First-principles data

r2SCAN run on Cu (copper) (space group Fm-3m, #225), free-standing (100) slab, 1.07 nm thick,, 6-atomic-layer slab, ordered N adsorption on the top side at a coverage of 7.8 × 10¹⁴ atoms/cm² (remark: the adsorbed layer is unstable against desorbing as molecules) finished: relaxed d_1,2 (top layer = 1) = 1.932 angstrom, relaxed d_2,3 (top layer = 1) = 1.799 angstrom, relaxed d_3,4 (top layer = 1) = 1.801 angstrom
r2SCAN run on HfSi2 (hafnium disilicide) (space group Cmcm, #63), free-standing (010) slab, 3.89 nm thick,, 26 atomic planes, both surfaces ending in Si 2.10 Å above the adjacent Hf plane as cut finished: relaxed d_1,2 (top layer = 1) = 2.211 angstrom, relaxed d_2,3 (top layer = 1) = 0.604 angstrom, relaxed d_3,4 (top layer = 1) = 1.607 angstrom